Simulation summary

hybrid DFT (HSE06) gives substitutional Pd (Pd_C) in diamond (C) (charge 0, spin 1, about C3v symmetry, nucleus: C with 4 C at 1.52 to 1.55 Å, 3.87 Å from the atom with the most spin, mean of 3 alike) an isotropic ¹³C hyperfine coupling constant of 10.3 MHz, a ¹³C anisotropic hyperfine parameter b (A∥ = a + 2b) of 1.23 MHz, a N↑ − N↓ in the atom's Voronoi cell of 0.019 electrons, a local s-channel spin population (PAW-sphere projection) of 0.003 electrons and a N_p↑ − N_p↓ in the atom's PAW sphere of 0.011 electrons.
DD-PBE0 on HSE06 geometries gives Au replacing Si (Au_Si) in 4H-SiC (4H polytype, charge -1, spin 1, on the hexagonal site of Si, about Cs symmetry, nucleus: C with 3 Si at 1.83 to 1.84 Å and 1 Au at 2.14 Å, 2.14 Å from the atom with the most spin, mean of 2 alike) (remark: the ground state is unsure) an isotropic ¹³C hyperfine coupling constant of 17.7 MHz, a ¹³C anisotropic hyperfine parameter b (A∥ = a + 2b) of 14.4 MHz and a N↑ − N↓ in the atom's Voronoi cell of 0.326 electrons.